Computed values

Formula, Space group, Case, Functional, Remark, Surface energy [J/m2]
ilmenite nickel titanate, -, "(0001) face, 13.6 Å film", LDA, doubtful: it includes the strain energy of another functional's geometry, 1.77
Al₂NiNb, I4̄m2, "(100) face, 7.6 Å film", LDA, doubtful: it includes the strain energy of another functional's geometry, 2.13
NbAs2, I4/mmm, "(110) surface, 9.6 Å film", r2SCAN, doubtful: it includes the strain energy of another functional's geometry, 0.66
MoHfP, P6̄2m, "(101̄0) face, 11.9 Å film", PBEsol, -, 2.54